DFT results

| compound | space group | case | theory | result |
|---|---|---|---|---|
| 2H-AlN | - | N–Hf complex (Nᵢ–Hf(Al)), charge +1, spin 1/2, about C1 symmetry, nucleus: N with 1 N at 1.34 Å, 1 Al at 1.80 Å and 1 Hf at 2.05 Å, part of the defect and with the most spin | DD-PBE0 on HSE06 geometries | isotropic ¹⁴N hyperfine coupling a 22.6 MHz; axial ¹⁴N hyperfine coupling b (A∥ = a + 2b) 29.3 MHz; quadrupole coupling eQVzz/h of ¹⁴N -4.23 MHz; net spin on the atom (in its Voronoi cell) 0.557 electrons |
| wurtzite GaN | - | W atom occupying a Ga lattice site, charge +2, spin 1/2, about Cs symmetry, nucleus: N with 1 W at 1.94 Å and 3 Ga at 2.03 Å, 1.94 Å from the atom with the most spin | DD-PBE0 on HSE06 geometries | isotropic ¹⁴N hyperfine coupling a -2.64 MHz; axial ¹⁴N hyperfine coupling b (A∥ = a + 2b) 2.61 MHz; quadrupole coupling eQVzz/h of ¹⁴N 0.71 MHz; net spin on the atom (in its Voronoi cell) 0.053 electrons |
| beta-Si3N4 | P63/m | Al on Si's site next to Ti on Si's site, charge 0, spin 1/2, about C1 symmetry, nucleus: N with 3 Si at 1.74 to 1.76 Å, 2.8 Å from the atom with the most spin | HSE | isotropic ¹⁴N hyperfine coupling a 8.02 MHz; axial ¹⁴N hyperfine coupling b (A∥ = a + 2b) 6.78 MHz; quadrupole coupling eQVzz/h of ¹⁴N -1.19 MHz; field-gradient asymmetry η 0.06; net spin on the atom (in its Voronoi cell) 0.119 electrons; net s spin on the atom (in its PAW sphere) 0.004 electrons |
| zinc-blende BN | - | vacancy–C complex (V(B)–C(N)), charge -1, spin 1/2, about Cs symmetry, nucleus: N with 3 B at 1.50 to 1.52 Å, with the most spin, mean of 2 alike | DD-PBE0 on HSE06 geometries | isotropic ¹⁴N hyperfine coupling a 45.0 MHz; axial ¹⁴N hyperfine coupling b (A∥ = a + 2b) 23.5 MHz; quadrupole coupling eQVzz/h of ¹⁴N 0.96 MHz; net spin on the atom (in its Voronoi cell) 0.435 electrons |